DFT results

1. Au4CuSn [Cmmm]: SCAN+rVV10 density of states within about 0.2 eV of the Fermi level 0.296 states/eV per atom
2. Si3Ge [Fm-3m]: r2SCAN+rVV10 (remark: doubtful: the k-mesh, or the interpolation on it, may be too coarse) density of states within about 0.2 eV of the Fermi level 0.434 states/eV per atom, mean Fermi velocity 15.33 10⁵ m/s
3. Ta₄V₃ [P6/mmm, no. 191]: r2SCAN+SOC density of states within about 0.2 eV of the Fermi level 0.888 states/eV per atom
4. ordered Ba₀.₅Sr₀.₅Mg₂ [Imm2, no. 44]: DFT-LDA density of states within about 0.2 eV of the Fermi level 0.912 states/eV per atom
5. B₂Mn₂Rh [Cmmm, no. 65], +3% shear strain between [010] and [001]: DFT (r2SCAN) density of states within about 0.2 eV of the Fermi level 0.370 states/eV per atom, spin polarisation near the Fermi level 23.54 %, largest spin moment on one atom 3.088 μB, energy relative to the unstrained cell 4.493 meV/atom, shear stress 4.789 GPa
6. β-AlLi [Fd3̄m, no. 227], +2.25% biaxial strain in the (110) plane, other dimensions held: DFT-LDA density of states within about 0.2 eV of the Fermi level 0.202 states/eV per atom, mean Fermi velocity 5.532 10⁵ m/s
7. BNbS [R3̄m, no. 166]: r2SCAN+D3(BJ) density of states within about 0.2 eV of the Fermi level 0.187 states/eV per atom
8. Cd3Sb2 [P-3m1], on the lattice of In3Sb2: DFT-LDA density of states within about 0.2 eV of the Fermi level 0.488 states/eV per atom
9. C₂MoTi [R3m, no. 160]: hybrid DFT (HSE06) density of states within about 0.2 eV of the Fermi level 0.037 states/eV per atom
10. Pt₃V₂ [I4/mmm, no. 139]: DFT (PBEsol) density of states within about 0.2 eV of the Fermi level 0.692 states/eV per atom, shear modulus (Hill average) 135.3 GPa, Young's modulus (Hill average) 347.4 GPa, elastic constant C11 545.0 GPa, elastic constant C12 97.92 GPa, elastic constant C13 171.7 GPa
11. BaCu₂P₂ [P4/nmm, no. 129]: OFR2 density of states within about 0.2 eV of the Fermi level 0.401 states/eV per atom
12. B3AlP3As [Amm2]: DFT (PBEsol) density of states within about 0.2 eV of the Fermi level 0.058 states/eV per atom